Computed values

| Compound | Symmetry | Method | Elastic constant C13 [GPa] | Elastic constant C33 [GPa] | Elastic constant C44 [GPa] | Poisson's ratio (Hill average) | Longitudinal speed of sound in a polycrystal [km/s] | Transverse speed of sound in a polycrystal [km/s] |
|---|---|---|---|---|---|---|---|---|
| magnesium zinc telluride (MgZn4Te5) | I-4m2, #119 | HSE06 | 35.69 | 65.21 | 27.16 | 0.297 | 3.784 | 2.034 |